Calculated properties

- low-density a-InGaZnO4 (ρ = 4.75 g/cm³), O atom (bonded to 2 In, 1 Ga and 1 Zn; 2.50 Å from the defect) at an O vacancy (charge +2; the missing O was bonded to 1 In, 1 Ga and 2 Zn; nearest metals Zn at 2.0 Å, Ga at 2.1 Å, Zn at 2.1 Å, In at 2.9 Å and Zn at 3.1 Å): LAK on r²SCAN geometries (remark: such values missed their lab check; a learned potential made the glass; the sign means little, as η is near 1) C_Q(¹⁷O) 1.58 MHz